the RPA on the spins' coupling (on r2SCAN+U's orbitals) gives Li2Fe5Si5O16 (P1, triclinic) an energy of antiparallel relative to parallel spins in the random phase approximation of -14 meV per magnetic atom.